Simulation summary

According to MS2, at 0 K, by one route, KBiTi2O6 (space group Pma2) has a spontaneous polarisation of 90.3 μC/cm².
At the r2SCAN+rVV10, at 0 K, by one route level, monoclinic Ge₅P₁₂Se₅ (space group Pm) shows a spontaneous polarisation of 40.2 μC/cm².
At the r2SCAN, at 0 K, by one route level, BaPb14Ti16SnO48 (space group P4mm) shows a spontaneous polarisation of 115.6 μC/cm².
According to r2SCAN, at 0 K, by one route, CdZnO2 (space group Pmc21) has a spontaneous polarisation of 54.6 μC/cm².
At the r2SCAN+U, at 0 K, by one route level, LN-type ZnTiO₃ shows a spontaneous polarisation of 91.2 μC/cm².